Task: estimate the r2SCAN meta-GGA result for Gd2OSeF2 (space group No. 176).
Answer: square root of the per-axis mean-square displacement (MSD) of Gd at 0 K 0.031 Å, square root of the per-axis mean-square displacement (MSD) of O at 0 K 0.054 Å, square root of the per-axis mean-square displacement (MSD) of Se at 0 K 0.040 Å and square root of the per-axis mean-square displacement (MSD) of F at 0 K 0.059 Å

Q: What does r2SCAN+rVV10 give for Cs3Ac3ThSe8 (space group R-3m)?
A: The mean phonon frequency ⟨ω⟩ for Cs atoms is 56 cm⁻¹, the mean phonon frequency ⟨ω⟩ for Ac atoms is 83 cm⁻¹, the mean phonon frequency ⟨ω⟩ for Th atoms is 98 cm⁻¹ and the mean phonon frequency ⟨ω⟩ for Se atoms is 121 cm⁻¹.

Task: estimate the r2SCAN meta-GGA result for BaTaVO6 (space group No. 143) (remark: signs depend on the cell's orientation).
Answer: r51 4.24 pm/V, r22 2.99 pm/V, r11 -2.98 pm/V, r13 1.89 pm/V, r33 0.67 pm/V and r41 -0.03 pm/V

Task: estimate the r2SCAN + SOC result for electrons in Sr3Al3TaSi2O14 (space group P321) (remark: The electrons are so heavy that they may hop rather than move in bands, which the calculation assumes).
Answer: peak relaxation-time-normalized power factor at 300 K 12 ×10¹⁰ W/(m K² s), peak relaxation-time-normalized power factor at 600 K 9.9 ×10¹⁰ W/(m K² s) and peak relaxation-time-normalized power factor at 900 K 7.9 ×10¹⁰ W/(m K² s)

Q: What does r2SCAN+rVV10 give for Sn2Sb2Se5 (space group No. 164)?
A: The ⟨ωph⟩ is 98 cm⁻¹, the TD derived from the average phonon frequency is 187 K, the width of the largest phonon bandgap is 0 cm⁻¹, the zero-point vibrational energy is 18.1 meV atom⁻¹ and the specific heat capacity at constant volume cV (T = 298 K) is 0.251 J/(g K).

Q: What does r2SCAN + SOC give for BaAs2P (space group No. 12) (remark: The undoped crystal's own electrons and holes change the coefficient by 10 μV/K or more up to 10¹⁸ per cm³ at 600 K and up to 10¹⁹ at 900 K, and the second set's often at heavier doping and lower temperature too. Those values, of which some even have their sign reversed, hang on the gap, and on giving electrons and holes the same relaxation time. r2SCAN usually makes a gap too narrow. HSE06 gives these bands a gap of 0.91 eV)?
A: The intrinsic conductivity per unit relaxation time (σ/τ) along the best-conducting principal axis at T = 300 K is 2.2e-05 ×10¹⁸ per Ω m s, the intrinsic conductivity per unit relaxation time (σ/τ) along the best-conducting principal axis at T = 600 K is 0.024 ×10¹⁸ per Ω m s, the intrinsic conductivity per unit relaxation time (σ/τ) along the best-conducting principal axis at T = 900 K is 0.32 ×10¹⁸ per Ω m s, the undoped σ/τ along the second-best conducting axis at 300 K is 6.9e-06 ×10¹⁸ per Ω m s, the undoped σ/τ along the second-best conducting axis at 600 K is 0.0090 ×10¹⁸ per Ω m s and the undoped σ/τ along the second-best conducting axis at 900 K is 0.14 ×10¹⁸ per Ω m s.

Task: estimate the r2SCAN + SOC result for hole carriers in Li4Ca(BO3)2 (space group No. 58) (remark: The holes are so heavy that they may hop rather than move in bands, which the calculation assumes).
Answer: peak relaxation-time-normalized power factor at 300 K 12 ×10¹⁰ W/(m K² s), peak relaxation-time-normalized power factor at 600 K 14 ×10¹⁰ W/(m K² s) and peak relaxation-time-normalized power factor at 900 K 15 ×10¹⁰ W/(m K² s)

Task: estimate the r2SCAN meta-GGA result for G-La2Si2O7 (space group P21/c).
Answer: u_rms(O) along a at 298 K 0.105 Å, rms vibrational amplitude of O in the b direction at 298 K 0.102 Å and square root of the c-axis mean-square displacement (MSD) of O at 298 K 0.096 Å

Task: estimate the r2SCAN + SOC result for CB electrons in Cs2Mg(H2P2O7)2·2H2O (space group No. 2).
Answer: absolute Seebeck coefficient S(T = 300 K) at doping level N = 1e+18 cm⁻³ -405 μV K⁻¹, absolute Seebeck coefficient S(T = 300 K) at doping level N = 1e+19 cm⁻³ -214 μV K⁻¹ and absolute Seebeck coefficient S(T = 300 K) at doping level N = 1e+20 cm⁻³ -69 μV K⁻¹

Q: What does r2SCAN+U give for BaNiAtO6 (space group No. 5) (temperature: 600 K)?
A: The lattice thermal conductivity along the a axis within a single 100 nm grain is 2.2 W/(m·K), the κL along b in a single 100 nm grain is 2.0 W/(m·K) and the single-grain lattice thermal conductivity κl (c axis, 100 nm grain) is 1.3 W/(m·K).

Task: estimate the r2SCAN meta-GGA result for SrCuSeF (space group P4/nmm).
Answer: square root of the per-axis mean-square displacement (MSD) of Sr at 298 K 0.093 Å, square root of the per-axis mean-square displacement (MSD) of Cu at 298 K 0.162 Å, square root of the per-axis mean-square displacement (MSD) of Se at 298 K 0.104 Å and square root of the per-axis mean-square displacement (MSD) of F at 298 K 0.101 Å

Q: What does r2SCAN and r2SCAN+rVV10 give for RbInTe2 (space group No. 140)?
A: The highest longitudinal-optic (LO) polar mode frequency is 178 cm⁻¹.

Q: What does r2SCAN + SOC give for hole carriers in PbPdF4 (space group No. 140) (remark: The undoped crystal's own electrons and holes change the coefficient by 10 μV/K or more up to 10¹⁹ per cm³ at 900 K, and the second set's often at heavier doping and lower temperature too. Those values, of which some even have their sign reversed, hang on the gap, and on giving electrons and holes the same relaxation time. r2SCAN usually makes a gap too narrow. HSE06 gives these bands a gap of 2.87 eV; The holes are so heavy that they may hop rather than move in bands, which the calculation assumes)?
A: The peak relaxation-time-normalized power factor at 300 K is 6.8 ×10¹⁰ W/(m K² s), the peak relaxation-time-normalized power factor at 600 K is 8.1 ×10¹⁰ W/(m K² s) and the peak relaxation-time-normalized power factor at 900 K is 7.8 ×10¹⁰ W/(m K² s).

Task: estimate the HSE06 + SOC result for CB electrons in HfSnO3 (space group No. 148).
Answer: absolute Seebeck coefficient S(T = 900 K) at doping level N = 1e+18 cm⁻³ -760 μV K⁻¹, absolute Seebeck coefficient S(T = 900 K) at doping level N = 1e+19 cm⁻³ -561 μV K⁻¹, absolute Seebeck coefficient S(T = 900 K) at doping level N = 1e+20 cm⁻³ -363 μV K⁻¹ and absolute Seebeck coefficient S(T = 900 K) at doping level N = 1e+21 cm⁻³ -164 μV K⁻¹

Task: estimate the r2SCAN meta-GGA result for Ba3AlO4 (space group No. 62).
Answer: square root of the per-axis mean-square displacement (MSD) of Ba at 298 K 0.095 Å, square root of the per-axis mean-square displacement (MSD) of Al at 298 K 0.078 Å and square root of the per-axis mean-square displacement (MSD) of O at 298 K 0.112 Å

Task: estimate the r2SCAN + SOC result for GaGeSe (space group No. 166) (remark: The undoped crystal's own electrons and holes change the coefficient by 10 μV/K or more up to 10¹⁸ per cm³ at 900 K, and the second set's often at heavier doping and lower temperature too. Those values hang on the gap, and on giving electrons and holes the same relaxation time. r2SCAN usually makes a gap too narrow. HSE06 gives these bands a gap of 0.98 eV).
Answer: electrical conductivity per relaxation time σ/τ of the undoped material at 600 K 0.0061 ×10¹⁸ per Ω m s and electrical conductivity per relaxation time σ/τ of the undoped material at 900 K 0.089 ×10¹⁸ per Ω m s